Crystal; System; Method; Remark; Result
silicon (100) surface in the 2×1 reconstruction with one hydrogen atom at each end of every dimer; "etch step (*Si)2(*SiH)SiF + HF(g) → (*Si)2SiF2 + *SiH2 (HF breaking the Si-Si dimer bond; doped with P; P in place of a subsurface Si, two bonds from the site), in-plane cell area of 1.18 nm²"; r2SCAN+rVV10; "a state is metallic, and so sensitive to the k-mesh; its k-points omit Γ, so the gap may be too wide"; "calculated gap of the thin slab with its surface states (before the step) 0.00 eV; calculated gap of the thin slab with its surface states (at the transition state) 0.00 eV"
a-SiO2 at a surface coverage of 4.1 OH/nm²; reaction O-H* + SiH2Me2 → O-SiHMe2* + H2 (first ligand exchange), simulation cell of area 1.45 nm²; HSE06-D3(BJ)//r2SCAN+rVV10; one patch of a glass that a learned potential made; "calculated gap of the thin slab with its surface states (before the step) 7.32 eV; highest occupied level of the slab (before the step, relative to vacuum) -9.09 eV; lowest unoccupied level of the slab (before the step, relative to vacuum) -1.78 eV; calculated gap of the thin slab with its surface states (at the transition state) 5.21 eV; calculated gap of the thin slab with its surface states (after the step, with any gaseous product gone) 6.75 eV; highest occupied level of the slab (after the step, with any gaseous product gone, relative to vacuum) -8.29 eV"